{"compound": "ZnWO₄", "space_group": "C2/c, No. 15", "method": "PBE+D3(BJ)", "average interlayer spacing [Å]": 6.431}
{"compound": "MnS2", "space_group": "Pa-3", "system": "(001) surface, 10.9 Å film", "method": "DFT-r2SCAN", "remark": "doubtful: it includes the strain energy of another functional's geometry", "γ_surf [J m-2]": 0.60}